First-principles data

| Formula | System | Theory | Remark | Isotropic hyperfine coupling constant A_iso of the 57Fe nucleus with the most spin density, charge state 0 [MHz] |
|---|---|---|---|---|
| Ga-site Fe with added H close to the a-Al2O3/a-InGaZnO4 interface | 2.3 Å into the amorphous InGaZnO4 from interface 1 | HSE06 | one site in one model; this method missed its lab check | -26.6 |